Computed values

[HSE06] monoclinic Al₇N₈Sc (Cm, monoclinic), Au substituting for Sc, atomically ordered alloy: distance from the Au atom to its nearest neighbour, N (charge +2) = 2.03 Å, displacement of the Au atom from the lattice site (charge +2) = 0.05 Å, distance from the Au atom to its nearest neighbour, N (charge +1) = 2.09 Å, displacement of the Au atom from the lattice site (charge +1) = 0.06 Å, distance from the Au atom to its nearest neighbour, N (charge 0) = 2.09 Å, displacement of the Au atom from the lattice site (charge 0) = 0.14 Å